When an unsupported (111) nanosheet comprising 2 cationic layers of orthorhombic Pca21-HfO₂ (polar c axis, 1×2 supercell, 1 O²⁻ added to the positive surface and as many removed from the negative surface per 90 Å² cell, surfaces labeled by the as-cut polarization) is calculated with r2SCAN+rVV10 (remark: not checked against measurements), the energy of the crystal that it was cut from relative to the bulk monoclinic (P21/c) phase is 44.8 meV per cation.

We ran r2SCAN+rVV10 on an unsupported (111) nanosheet comprising 6 cationic layers of orthorhombic Pca21-ZrO₂ (polar axis along c, clean surfaces) (remark: not checked against measurements) and found that its energy of the crystal that it was cut from relative to the bulk monoclinic (P21/c) phase is 34.8 meV per cation and its vacuum level at the polarization's positive face minus that at its negative face is -1.84 eV.

We ran LDA on r2SCAN+rVV10 geometries on a free-standing (111) film of 8 cation layers cut from polar orthorhombic (Pca21) Hf0.5Zr0.5O2 (polar axis c, Hf and Zr in alternate planes, bare) (remark: not checked against measurements) and found that its energy of the crystal that it was cut from relative to the bulk monoclinic (P21/c) phase is 43.3 meV per cation and its vacuum level at the polarization's positive face minus that at its negative face is -2.83 eV.